MgGeN₂ (magnesium germanium nitride) (#156); PET-OMat-S (machine-learned potential); compression modulus 126 GPa
α-aluminum; r²SCAN; compression modulus 93 GPa; vs experiment: bulk modulus 75.5 GPa (293 K, 99.99% purity)
Cl₆Rb₂W (#225); GGA-PBE; compression modulus 11 GPa
Na4CdTl3 (P-4m2); PET-OMAD-S (machine-learned potential); compression modulus 23 GPa